DFT results

## wurtzite GaN (No. 186), F_N-F_N associate, charge +1, spin 1/2, about C1 symmetry, nucleus: Ga with 3 N at 1.93 to 1.96 Å, 3.09 Å from the atom with the most spin
r2SCAN on HSE06 geometries results
remark: this charge is never the stable one
⁶⁹Ga quadrupole coupling constant: 46.6 MHz
N↑ − N↓ in the atom's Voronoi cell: 0.132 electrons

## beta-Ga₂O₃ (No. 12), Mg_Ga-Ge_Ga associate, charge +1, spin 1/2, on the Ga site with 4 O at a mean 1.84 Å and the Ga site with 6 O at a mean 2.00 Å, about C1 symmetry, nucleus: Ga with 4 O at 1.82 to 1.91 Å, 3.25 Å from the atom with the most spin
r2SCAN on HSE06 geometries results
remark: the sign means little, as η is near 1
⁶⁹Ga quadrupole coupling constant: 24.2 MHz